Simulation summary

r²SCAN molecular dynamics gives the recoil ejection of N from the surface of initially bare cubic TaN(100), then modified (N replaced by O: 5.2 per nm²) (PKA: N with 4 N–Ta bonds to the surface, depth from topmost atom: 2.38 Å, E_PKA = 11.41 eV, direction: outward normal, cell: 0.77 nm², temperature: 0 K, one trajectory) a greatest force pulling the N back of 5.53 eV/Å, a rise of the N at the greatest force of 1.72 Å, an angle of its flight from the normal (as the N comes clear) of 50 degrees, a kinetic energy of its lateral motion (as the N comes clear) of 0.98 eV, a kinetic energy of the slab (as the N comes clear) of 1.28 eV and a largest displacement in the slab (as the N comes clear) of 0.42 Å.